Simulation summary

CoPt<sub>5</sub>(10-10) surface (space group P-62m, #189), 16.4 Å thick layer by HISS -> work function 5.1 eV
GeSbTe<sub>3</sub> (space group P2<sub>1</sub>/m, #11), isolated sheet, 1-layer-thick film by DFT-r2SCAN -> work function 4.9 eV